GaAs (F-43m), Ge on Ga's site at the extrinsic stacking fault on (111), charge +1, relative to its site in the bulk on the polar fault's lower-energy side; r2SCAN (VASP) (remark: not checked against measurements; uncertain by about 0.005 eV from the potential step across the fault); site energy (1.2 Å from the fault's middle towards the anion face, in cubic stacking) -0.004 eV; site energy (2.0 Å from the fault's middle towards the cation face, in hexagonal stacking) -0.006 eV; site energy (4.5 Å from the fault's middle towards the anion face, in hexagonal stacking) -0.003 eV; site energy (5.3 Å from the fault's middle towards the cation face, in cubic stacking) -0.006 eV; site energy (8.6 Å from the fault's middle towards the cation face, in cubic stacking) -0.001 eV
Ru (Fm-3m, cubic), Ru-site Se at the (111) ISF, relative to its site in the bulk; RPBE on rescaled r2SCAN geometries (VASP) (remark: not checked against measurements; the reference site may not be converged); site energy (1.1 Å from the fault's middle, in hexagonal stacking) 0.615 eV; site energy (3.2 Å from the fault's middle, in cubic stacking) 0.214 eV; site energy (5.4 Å from the fault's middle, in cubic stacking) -0.016 eV
Ge (P6_3/mmc, hexagonal), Sn_Ge at the (0001) I3 (T2) stacking fault, charge 0, relative to its site in the bulk; r2SCAN (VASP) (remark: not checked against measurements); site energy (1.2 Å from the fault's middle, in hexagonal stacking) 0.010 eV; site energy (2.1 Å from the fault's middle, in cubic stacking) 0.028 eV; site energy (4.5 Å from the fault's middle, in cubic stacking) 0.030 eV; site energy (5.3 Å from the fault's middle, in hexagonal stacking) 0.012 eV; site energy (11.1 Å from the fault's middle, in hexagonal stacking) -0.001 eV
Al (Fm-3m, cubic), In_Al at the (111) CTB, relative to its site in the bulk; PBEsol on rescaled r2SCAN geometries (VASP) (remark: not checked against measurements); site energy (0.0 Å from the fault's middle, in hexagonal stacking) -0.051 eV; site energy (2.3 Å from the fault's middle, in cubic stacking) -0.004 eV